{"compound": "Cl-for-Ru substitution at the Σ5 (210)[001] symmetric tilt grain boundary in RuAl of CsCl type", "system": "areal solute density 1/1.19 nm⁻²", "method": "DFT (r2SCAN)", "remark": "not checked against measurements; the host has moments that may be an artifact", "Rice-Wang change in cleavage work per impurity atom (negative when embrittling), impurity at its minimum-energy site on either cleaved surface [eV]": -3.26, "change in work of separation per unit area (solute at its most stable site on either fracture surface) [J m-2]": -0.44, "energy to transfer the solute from a substitutional site in bulk RuAl to its most stable site on either fracture surface [eV]": -4.63}
{"compound": "baddeleyite-type hafnia", "system": "Au at an interstitial site, N↑ − N↓ equivalent to 0 μB at q = +3 and 1 μB at q = +2", "method": "HISS", "remark": "one charge is never the lowest (negative U)", "total mass-weighted distortion ΔQ (+3/+2) [amu^½ Å]": 2.15, "ΔR_max between charge states +3 and +2 [Å]": 0.14}
{"compound": "inward diffusion of O at the Cu(100) surface", "system": "1.7 O atoms/nm², from its most stable site up to 2.15 Å deep to that 2.15 to 4.3 Å deep", "method": "RPBE + harmonic transition-state theory on rescaled rev-vdW-DF2 geometries and vibrations", "log₁₀(k/s⁻¹) at 200 °C": 10.4, "log₁₀(k/s⁻¹) at 300 °C": 10.8, "log₁₀(k/s⁻¹) at 400 °C": 11.1}
{"compound": "4H-silicon carbide", "system": "Mg–vacancy defect pair (Mg_Si–V_Si), 4H polytype, charge +1, spin 3/2, on the quasi-cubic site of Si and the quasi-cubic site of Si, about C1 symmetry, nucleus: C with 3 Si at 1.85 to 1.87 Å and 1 Mg at 2.20 Å, 3.06 Å from the atom with the most spin", "method": "r2SCAN on HSE06 geometries", "remark": "a state with opposed spins is lower; the ground state is unsure; in a test radical the isotropic part was over 25% off the all-electron value", "A_iso(¹³C) [MHz]": 28.8, "dipolar ¹³C hyperfine coupling constant T (A∥ = a_iso + 2T) [MHz]": 16.0}
{"compound": "V_O + NH near the interface of a-SiO2 on a-InGaZnO4 (model no. 2)", "system": "2.3 Å into the a-InGaZnO4 from interface 1", "method": "hybrid DFT (HSE06)", "remark": "one site in one model; the defect moves or rebonds away from this site; an unsure charge correction; a lower structure may be missing; the passivant doesn't stay bonded at the defect; includes a wider rearrangement of the stack; not checked against measurements", "binding energy (positive if bound) relative to a free NH radical, charge +2 before and after [eV]": 1.56, "Eb vs. free NH radical (EF = E_VBM of a-InGaZnO4, positive if bound) [eV]": 4.15, "E_bind relative to a free NH radical (EF = EV + Eg/2 in amorphous InGaZnO4, positive if exothermic) [eV]": 1.79}
{"compound": "anatase (titania)", "system": "C on the O site", "method": "r2SCAN with HSE06 band edges", "remark": "a further charge may be stable", "lowest charge state that is stable [e]": -2}
{"compound": "aqueous-phase [Ga(C2H7NO)(C2H8NO)(OH)(H2O)2]3+", "system": "octahedral, singlet, ligand bound by 2 alcohol OH and 1 amine N, protonated at amine N and coordinated alcohol O ×2; ligand, in any protonation state: ethanolamine", "method": "B3LYP-D4/C-PCM with 12 explicit outer waters", "mean bond length from Ga to the ligand's alcohol OH [Å]": 2.069, "Ga–N(ligand amine) distance (mean) [Å]": 2.054, "mean gallium–oxygen distance for coordinated OH⁻ [Å]": 1.903, "mean Ga–O(water) bond distance [Å]": 2.009, "number of H-bonds donated to outer-shell waters": 9, "number of hydrogen bonds accepted from outer-sphere water molecules": 1}
{"compound": "clean Cu(111) surface versus an a-SiO2 surface with 4.1 OH groups per nm²", "system": "initial uptake of HfCl4 after the inhibitor (dimethylamino)trimethylsilane (100 Pa; a layer with a one-molecule gap in each cell wherever it stays), precursor supplied at 10 Pa", "method": "transition-state theory on r2SCAN+rVV10 (no better than guessing on published processes)", "remark": "this method missed its lab check on sticking probabilities; first steps on ideal surfaces, not a film's selectivity; one patch of a glass that a learned potential made; the limits are for a further step that takes 1 s or no time; the slab has a lower form; this approach missed its lab check on selectivity; uptake on SiO2 may be too high", "minimum log10 ratio of the uptake rate on Cu(111) to that on SiO2 at 150 °C": -1.5, "minimum log10 ratio of the uptake rate on Cu(111) to that on SiO2 at 250 °C": -3.5, "upper limit of log10(R_Cu(111)/R_SiO2) for uptake at 150 °C": 1.5, "upper limit of log10(R_Cu(111)/R_SiO2) for uptake at 250 °C": 2.0}